Within HSE06, an O vacancy defect near the interface of an amorphous Al2O3 film with a β-Ga2O3(-201) substrate (2.6 Å from interface 2 in a-Al2O3, coordinated by 3 Al) (remark: one site in one model; shallow levels aren't counted; includes a wider rearrangement of the stack; a lower structure may be missing) is found to have a stable charge with the Fermi level at the VBM of β-Ga2O3 of 2 e and a stable charge with the Fermi level at the CBM of β-Ga2O3 of 0.00 e.